[LAK on r²SCAN geometries] amorphous indium zinc oxide with an atomic In:Zn ratio of 2:1, Zn atom (bonded to 4 O at 1.92 to 2.04 Å), undefected host, quenched structure no. 7 (remark: such values missed their lab check; a learned potential made the glass): nuclear quadrupole coupling constant C_Q of ⁶⁷Zn = 18.4 MHz